DFT results

Compound & Symmetry & Case & Theory & Remark & Result & expt. \\
\hline
Mg2Ta2O7 & C2/m & - & MACE-MPA-0 (machine-learned potential) & - & bulk modulus K 104 GPa & - \\
IrCoZn6 & Pmm2 & - & DFT-LDA & - & near-Fermi-level density of states (DOS, window half-width ≈ 0.2 eV) 0.451 states/eV per atom & - \\
ReSeTe & - & 2D sheet & r²SCAN+rVV10 & - & near-Fermi-level density of states (DOS, window half-width ≈ 0.2 eV) 0.666 states/eV per atom & - \\
ZrVN2 & P3m1 & biaxial ε_∥ = +2%, (0001) plane & DFT (r2SCAN) & - & cell volume per atom 10.6 Å³ per atom & - \\
In2Ga2AsSb3 & R-3m & under uniaxial strain of -2.25% in the [0001] direction, other dimensions fixed & r²SCAN-L & doubtful & near-Fermi-level density of states (DOS, window half-width ≈ 0.2 eV) 0.591 states/eV per atom & - \\
MnCr3Ga4 & P4/mmm & - & DFT (PBEsol) & without LO-TO splitting & top zone-centre optical mode 254 cm⁻¹ & - \\
MnZrO3 & R3c & biaxial ε_∥ = +1.5%, (0001) plane & LDA+U & - & net magnetic moment μ 0.00 μB/atom & - \\
Sn2SeTe & Pmn2_1 & under uniaxial strain of +1.6% in the [100] direction & evGW@r²SCAN & - & theoretical electronic band gap 0.79 eV & - \\
CaTlO6I & P312 & - & MACE-MPA-0 (machine-learned potential) & - & lowest Γ-point phonon frequency excluding acoustic modes (imaginary reported as negative) 46.05 cm⁻¹ & - \\
Ti2Ni4InGa & P4/mmm & - & AM05 & - & theoretical electronic band gap 0.00 eV & - \\
L12 Cu3Al & Pm-3m & - & DFT (r2SCAN) & - & near-Fermi-level density of states (DOS, window half-width ≈ 0.2 eV) 0.283 states/eV per atom; Fermi-surface average of v_F 11.08 10⁵ m/s; isotropic shear modulus μ (Hill approximation) 48.66 GPa; E_Hill 131.5 GPa; C11 168.1 GPa; C12 137.1 GPa & Cu3Al (bcc, Im-3m): Young's modulus = 81.4 GPa (polycrystal, 873 K) \\
TiTa2Mo & P4/mmm & - & DFT (PBEsol) & without LO-TO splitting & top zone-centre optical mode 249 cm⁻¹ & - \\
AuAg4 & I4/m & - & DFT-LDA & without LO-TO splitting & top zone-centre optical mode 184 cm⁻¹ & - \\
L10 FeNi2Ga & I4/mmm & - & PET-OMat-S (machine-learned potential) & - & enthalpy of formation -0.21 eV atom⁻¹ & - \\
AsOF & Pnma & - & rev-vdW-DF2 & doubtful & cell length c 5.193 angstrom & - \\
Ca2LaIn9 & I4/mmm & - & SevenNet-l3i5 (machine-learned potential) & - & cell volume per atom 26.9 Å³ per atom & - \\